Ag₂AuSn₄ [#12] / GAM / DOS within ~0.2 eV of E_F 0.394 states/eV per atom
CrNbN2 [Cm] / PBEsol / Nb-site bond length averaged over the 6 nearest neighbours 2.183 angstrom